{"compound": "CH3OH* on Mo(110) at an acac precoverage of 2.3 nm⁻²", "system": "1.75 nm² cell, acac: acetylacetonate", "method": "rev-vdW-DF2", "remark": "this method missed its lab check on clean surfaces; the layer has a lower arrangement that the search missed; the clean surface's cell may differ in width", "shift in adsorption energy vs. the clean surface (positive if weaker) [eV]": -0.02}
{"compound": "CO2* on CO-precovered Ir(211), 9.1 CO nm⁻²", "system": "in-plane cell area 1.09 nm²", "method": "RPBE//rev-vdW-DF2", "remark": "the same calculation in rev-vdW-DF2 missed its lab check on clean surfaces; it binds differently on the clean surface", "shift in adsorption energy vs. the clean surface (positive if weaker) [eV]": 0.35}